First-principles data

crystal	case	method	Y 5s share of the orbital emptied by vertical ionization [%]	Y 4d share of the orbital emptied by vertical ionization [%]	share of the orbital emptied by vertical ionization that lies outside the free atoms' occupied shells [%]	root-mean-square radius of the orbital emptied by vertical ionization [Å]
gaseous YCl2	name: yttrium dichloride	ωB97M-V//ωB97X-D3(BJ)	63	22	14	1.9
gaseous YBr	name: yttrium monobromide	ωB97M-V//ωB97X-D3(BJ)	82	10	6	2.1
gaseous YH2	name: yttrium dihydride	ωB97M-V//ωB97X-D3(BJ)	52	27	17	1.9
gaseous Y(NH2)	name: amidoyttrium	ωB97M-V//ωB97X-D3(BJ)	87	7	5	2.2